Simulation summary

Calculations on Rb2Te2 [#55] with an independent-particle absorption spectrum (r2SCAN+rVV10, shifted to HSE06's gap) yield a calculated blueshift of the optical absorption onset from the electronic band gap of 0.57 eV, a Δn(589 nm) of 0.495 and a real refractive index (589 nm) of 2.31.

Calculations on W13Mo12Se24S26 [P-6] (gap: HSE06, wavelength: 589, thickness: 500) with an independent-particle absorption spectrum (r2SCAN, shifted to HSE06's gap) yield a calculated blueshift of the optical absorption onset from the electronic band gap of 0.60 eV, a real refractive index (589 nm) of 4.20 and a Δn(589 nm) of 1.409.